O interstitial in amorphous InGaZnO<sub>4</sub>, at a site where it rests at charge 0 as a peroxide ion, with O bonded to Ga at 1.91 Å, In at 2.63 Å, and O bonded to In at 2.17 Å, In at 2.24 Å, Fermi level at the conduction band minimum, against ½O2 | DFT (r2SCAN) (remark: a learned potential made the glass; not checked against measurements, and a related check on crystals missed; a single hole may be bound too weakly; one site in one model; includes a lasting rearrangement of the glass; a lower form of another sort isn't counted) | formation energy at charge -1: 0.10 eV
Si (silicon), In<sub>Si</sub>-B<sub>Si</sub> pair, charge 0, C3v symmetry | PBEsol at r2SCAN's lattice (remark: the structure may be metastable in r2SCAN; the ground state's spin is unsure) | mean bond length d_B–Si from the defect B to its 3 nearest Si atoms (64-atom host supercell, 1×1×1 k-mesh): 2.031 angstrom